{"formula": "Si in the Ge(001) surface at a strain of −3% and Sb chemical potential Δμ = −0.12 eV", "xc": "r2SCAN", "surface energy [J/m²]": 0.362, "clearing potential [eV]": -0.781, "mean surface stress [N/m]": -0.144, "distance to a phase boundary [eV]": 0.66, "segregation energy [eV]": 0.0420}